Computed values

Hf7ThC8 in Fm-3m, no. 225 by DFT-LDA => modulus of rigidity (G) 170 GPa, elastic modulus (E) 413 GPa
Hf2MgO5 in Cmcm, no. 63 by r2SCAN meta-GGA => modulus of rigidity (G) 69 GPa, elastic modulus (E) 181 GPa
B2 IrSc in Pm-3m, no. 221 by r2SCAN meta-GGA => modulus of rigidity (G) 79 GPa, elastic modulus (E) 206 GPa
NbLiSeS in P6_3mc, no. 186 by r2SCAN+rVV10 => modulus of rigidity (G) 54 GPa, elastic modulus (E) 132 GPa